Simulation summary

When a missing O atom near the SiO2-on-Si3N4 interface (layer: amorphous SiO2, distance from interface 2: 4.1 Å, bonded atoms: 2 Si) is calculated with TASK (remark: one site in one model; a metastable level in HSE06; not converged with the cell's size; the same calculation in HSE06 missed its lab check), the defect level (0/-1) above EV of a-Si3N4 is 1.58 eV.